DFT results

## the reaction H2O* → OH* + H* on Ru(10-15) precovered with 1.2 chd per nm², 1.69 nm² cell, chd: 1,3-cyclohexadiene
RPBE//rev-vdW-DF2 results
ETS − EIS, with the adsorbed reactant as initial state: 0.71 eV
reverse barrier referenced to the products adsorbed separately: 1.48 eV

## the reaction Al(CH3)3* → Al(CH3)2* + CH3* on Al/Rh-terminated RhAl(110) precovered with 5.9 Cl per nm², 1.01 nm² cell
r2SCAN+rVV10//rev-vdW-DF2 results
remark: the same calculation in rev-vdW-DF2 missed its lab check on clean surfaces' barriers; the layer rearranges into a higher form than its reference, and a lower one may exist; the clean surface's value is doubtful
ETS(covered) − ETS(clean), both relative to the gas phase: 0.93 eV

## hydroxylated m-HfO2(001) at a bridging OH coverage of 7.6 nm⁻², surface Hf atom (bonded to 6 O, and to O of the adsorbate; 1.0 Å below the adsorbate-free surface's top heavy atom) beside intact adsorbed hexafluoroacetylacetone (enol), adsorption density 0.95 nm⁻²
HSE06 ΔSCF on r2SCAN+rVV10 geometries results
remark: its lab check passed, but had no case like this; its calibration, in a metal, may not carry over; at best metastable, as a reacted form is lower; less sure for a transition metal in a compound
Hf 4f7/2 core-level binding energy (CLBE, from the surface's pre-adsorption vacuum level, aligned to one measured peak): 21.38 eV

## germanium (100) surface in the 2×1 reconstruction with one hydrogen atom bonded to each dimer atom, Zr atom (in C9H17N2Zr; bonded to 2 N and 5 C, and to Ge of the surface) of the adsorbed product of the step Ge-H* + ZrCp(NMe2)3 → Ge-Zr(C5H5)(NMe2)2* + HNMe2, adsorption density 0.78 nm⁻²
PBEsol ΔSCF on r2SCAN+rVV10 geometries results
remark: not checked against measurements; the product may have lower forms; less sure for a transition metal in a compound
Zr 3d5/2 core-level shift (CLS) vs. gas-phase CpZr(NMe2)3 Zr bonded to 3 N and 5 C: -0.30 eV

## W (space group Pm-3n), Cl trapped at a vacancy, the lowest of the inequivalent W sites, Cl next to 8 W, including the vacancy's formation, Cl taken from Cl2 gas
r²SCAN results
remark: not checked against measurements
solution energy without ZPE correction: 4.56 eV
ZPE-corrected solution energy: 4.58 eV

## 1:2:4 reaction of gaseous Mo(C6H6)2, SiCl4 and H2 yielding one formula unit of solid MoSi2 plus 2 C6H6(g) and 8 HCl(g)
rev-vdW-DF2 results
remark: this method missed its lab check, putting depositions too far uphill
thermodynamic driving force as ΔG of reaction at 300 °C, each gas at 1 bar: 0.24 eV
thermodynamic driving force as ΔG of reaction at 400 °C, each gas at 1 bar: -0.24 eV

## Ta2C (tantalum carbide) (space group P-3m1), vacancy-mediated In diffusion, at a Ta lattice site with a paired Ta vacancy, rich limits bounded by the pure elements or by spontaneously forming vacancies, no competing compounds included
RPBE on r2SCAN geometries results
remark: the same calculation in r2SCAN missed its lab check; diffusion in real samples may be far faster
activation energy of diffusion with equilibrium vacancies, Ta-rich: 8.04 eV
activation energy of diffusion with equilibrium vacancies, C-rich: 7.05 eV

## InGaZnO4 (space group P2/m), Zn on Ga's site next to a vacancy of Ga, with its cations ordered, net spin 1 μB at charge -1 and 0 μB at charge -2
HISS + one-dimensional multiphonon theory with HSE06 coupling results
remark: one charge is never the lowest (negative U); the spin is unsure; the pair isn't bound at some charges; from an extrapolated curve; other routes probably dominate; such values missed their lab check badly, and real capture can be far faster
direct multiphonon-emission cross section for valence-band hole capture at 300 K, q = -2: 3.8e-16 cm²

## a shorted capacitor of polar (Pca21) Hf0.5Zr0.5O2 (111) between Rh(111) electrodes, 6 cation planes thick, ordered alloy, fcc Rh strained to fit the film, abrupt single-domain model, polarization counted from cubic fluorite, with 1/2 N added for each outermost cation at its top interface, polarized toward the top interface
PBEsol on r2SCAN+rVV10 geometries results
remark: not checked against measurements; includes any change in the interface's reconstruction
energy relative to the stoichiometric interface (N2 reference at 0 K, uncorrected): -0.33 eV per N added

## hexagonal La2O3 (space group P-3m1), interstitial Al
r2SCAN with HSE06 band edges results
remark: a lower state may be missing; a further charge may be stable
q_min (lowest stable charge state): -1 e

## amorphous multicomponent oxide with In, Ga and Zn cations in a mole ratio of 5:1:3, O atom (bonded to 2 In and 1 Zn; to 2 In and 2 Zn without the defect; 2.79 Å from the defect) at an O vacancy holding one H (charge -1; as H on metal; the missing O was bonded to 2 In and 2 Zn; nearest metals In at 1.7 Å, In at 2.0 Å, Zn at 2.3 Å, Zn at 2.9 Å and Ga at 3.6 Å)
r²SCAN results
remark: such values missed their lab check; a learned potential made the glass; it may ionize in a larger cell; metals trap two of the electrons, and in HSE06 such forms are almost never as stable as charge +1
¹⁷O quadrupole coupling constant (C_Q): 4.65 MHz
asymmetry parameter η of the electric field gradient tensor: 0.18

## rutile TiO2 (space group P4_2/mnm), vanadium dopant on a Ti site, charge 0, spin 1/2, about C2v symmetry, nucleus: V with 6 O at 1.73 to 2.16 Å, part of the defect and with the most spin
PBEsol on HSE06 geometries results
remark: transition-metal guests' couplings missed their lab check; its structure isn't quite that of the measured centre; the orbital term is left out, and may be large
isotropic hyperfine constant a_iso of vanadium-51: -75.4 MHz
⁵¹V anisotropic hyperfine coupling constant b (A∥ = A_iso + 2b): -87.1 MHz

## TaSi2 (space group P6222), C40 structure, in tension along [0001], other stresses relaxed
RPBE results
true stress at 1% tensile strain: 3.83 GPa
true stress at 2.5% tensile strain: 8.95 GPa
true stress at 5% tensile strain: 15.8 GPa
true stress at 7.5% tensile strain: 20.9 GPa
true stress at 10% tensile strain: 25.5 GPa
true stress at 12.5% tensile strain: 29.2 GPa

## C_O near the a-HfO2/a-InGaZn4O7 interface, 3.7 Å into the a-InGaZn4O7 from interface 1
r²SCAN results
remark: one site in one model; one charge is only metastable; the glass itself may hold the carrier; a nearby site is lower; a lower state of another sort isn't counted; includes a wider rearrangement of the stack; an unsure charge correction; the same calculation in HSE06 missed its lab check
(+6/+4) charge transition level above the a-InGaZn4O7 VBM: -0.60 eV

## amorphous GaZnO_x (Ga/Zn = 5/1), Zn atom (bonded to 4 O at 1.95 to 2.02 Å), non-defective cell, melt-quench realization 6
r²SCAN results
remark: such values missed their lab check; a learned potential made the glass
C_Q(⁶⁷Zn): -9.8 MHz
asymmetry parameter η of the electric field gradient tensor: 0.24

## amorphous multicomponent oxide with In, Ga and Zn cations in a mole ratio of 5:1:6, O atom (bonded to 2 In and 1 Zn; 3.18 Å from the defect) at interstitial H (charge -1; as H on metal; nearest metals Zn at 1.6 Å, Zn at 1.7 Å, In at 3.1 Å, In at 3.4 Å and Zn at 3.4 Å)
r²SCAN results
remark: not checked against measurements; a learned potential made the glass; usually not the lowest form at this charge; includes a lasting rearrangement of the glass; without the cell's charged background, about 0.2 eV higher per unit of positive charge; with the core hole its sign may differ
O 1s BE shift (initial state only) vs. mean O BE of the defect-free film: -0.19 eV
initial-state O 1s core-level binding energy shift relative to the same atom in the defect-free structure: 0.09 eV

## H2 bound to hydroxylated bixbyite-phase Y2O3(111), areal density of bridging OH 3.1/nm², molecular adsorbate, areal density 0.52 nm⁻²
r2SCAN+rVV10 results
net charge of the adsorbed species by Bader partitioning: -0.01 e
vacuum energy level shift on adsorption: -0.02 eV

## α-cristobalite SiO2(101) with 4.9 single silanols per nm², reaction O-H* + SiH3(NEt2) → O-SiH3* + HNEt2 (first ligand exchange), 1.63 nm² cell
transition-state theory on HSE06-D3(BJ)//r2SCAN+rVV10 with a ωB97M-V cluster correction results
remark: r2SCAN+rVV10 missed its lab check on barriers
common logarithm of the rate coefficient in s⁻¹ for reaction from the adsorbed state at T = 100 °C: 7.5
common logarithm of the rate coefficient in s⁻¹ for reaction from the adsorbed state at T = 200 °C: 8.4
common logarithm of the rate coefficient in s⁻¹ for reaction from the adsorbed state at T = 300 °C: 9.0
common logarithm of the rate coefficient in s⁻¹ for reaction from the adsorbed state at T = 400 °C: 9.4

## ZrO2:(Y,Mo) in the polar Pca2₁ phase, on 6.25% and 3.12% of cation sites respectively, unstressed, one Zr29Y2MoO64 SQS, +P to −P along the lowest unconstrained path located, 32 f.u. switched
LDA results
remark: not checked against measurements
polarization reversal barrier: 21.7 meV per formula unit

## transition state for the gas-phase protolysis reaction BBr3 + CH3CH2OH → BBr2OCH2CH3 + HBr, singlet reaction channel
ωB97X-D3(BJ) results
magnitude of ν_imag: 943 cm⁻¹
q_Hirshfeld (first reactant fragment): -0.23 e

## a single Bi adatom at an A step (with a square microfacet) of Rh(111)
r2SCAN+rVV10 results
remark: the slab's magnetism may be an artefact
total-energy difference, adatom at the base of the step minus adatom on the terrace: -0.929 eV

## alpha-Al2O3 (space group R-3c), Hf-vacancy pair (Hf(Al)–V(Al)), charge -1, spin 1/2, about C1 symmetry, nucleus: Al with 6 O at 1.84 to 1.99 Å, 1.99 Å from the atom with the most spin
PBEsol on HSE06 geometries results
e²qQ/h of ²⁷Al: 3.61 MHz
Voronoi spin population of the atom: -0.004 electrons

## fluorinated (111) surface of cubic bixbyite In2O3, 3.4 F atoms/nm², ligand transfer F* + SiCl2(CH3)2 → Cl* + SiFCl(CH3)2, which hands Cl to a top In atom (originally bonded to 3 O and 3 F), surface area of 1.78 nm² per cell
HSE06-D3(BJ)//r2SCAN+rVV10 results
remark: r2SCAN+rVV10 missed its lab check on barriers; the reagent may bind far more strongly at the surface's O
activation energy from the adsorbed state: 0.79 eV

## gas-phase ion-pair formation e⁻ + La(NEtMe)2(OH) → La(NEtMe)(OH)⁺ + NEtMe⁻ + e⁻
B2GP-PLYP-D3(BJ)//ωB97X-D3(BJ) results
remark: not checked against measurements
thermochemical threshold at 0 K: 7.51 eV